| formula | symmetry | system | theory | result |
|---|---|---|---|---|
| Ba$_{2}$MgSeO$_{6}$ | No. 225 | - | SevenNet-l3i5 (machine-learned potential) | lowest Γ-point phonon frequency excluding acoustic modes (imaginary reported as negative) 129.7 cm⁻¹ |
| CoGe$_{2}$ | - | thin film exposing the (100) face, ~7 Å thick | DFT (LDA) | average DOS within approximately ±0.2 eV of the Fermi level 0.570 states/eV per atom |
| La6Ag6BiSb5 | P-62m | close pair | DFT-r2SCAN | minimum distance between the two bismuth atoms 4.742 angstrom |
| CaCo$_{2}$BP | No. 107 | - | DFT-HSE06 | average DOS within approximately ±0.2 eV of the Fermi level 0.212 states/eV per atom |
| MgHgSeTe | No. 25 | V$_{\mathrm{Hg}}^{0}$, 32-site supercell, all Δμ = 0 relative to the elemental phases | PET-MAD-S 1.6 (machine-learned potential) | ΔE$_{f}$ 1.73 eV |
| Th$_{3}$Pt$_{4}$ | No. 148 | Ir$_{\mathrm{Pt}}$ (site 3 of 3), 6.25% Ir substitution | mTASK | average DOS within approximately ±0.4 eV of the Fermi level 0.547 states/eV per atom |
| Ti$_{5}$In | - | thin film exposing the (010) face, t ≈ 12 Å, outermost Ti atoms replaced with Sc | DFT-PBEsol | calculated electronic band gap 0.00 eV |
| Ti$_{3}$Ta$_{2}$Ru$_{4}$Co (110) | No. 99 | t$_{film}$ = 4.3 Å | HISS | electron work function 4.40 eV |
| Sc2Rh4ZnGa | P4/mmm | - | PBEsol+DMFT | maximum long-time d-shell magnetic moment in the paramagnetic phase 0.009 μ_B; maximum instantaneous local moment of a d shell 1.142 μ_B; quasiparticle mass enhancement factor m*/m$_{b}$ 1.061 |
| K$_{2}$CdSnS$_{4}$ (100) | No. 5 | t$_{film}$ = 17.7 Å | HISS | calculated minimum vertical band gap 3.381 eV |
| Ta3W2Mo | P4/mmm | (110) surface, 4.5 Å film | vdW-DF-cx | average DOS within approximately ±0.2 eV of the Fermi level 1.311 states/eV per atom |
| CrIrCo$_{2}$ | No. 63 | - | DFT-PBEsol | average DOS within approximately ±0.2 eV of the Fermi level 0.994 states/eV per atom; electron spin polarization in an energy window around E$_{F}$ 5.42 %; shear modulus (VRH average) 157.3 GPa; Hill Young's modulus E$_{H}$ 400.8 GPa; largest atomic spin magnetic moment 0.426 μ_B; Voigt-Reuss-Hill Poisson ratio ν$_{VRH}$ 0.274 |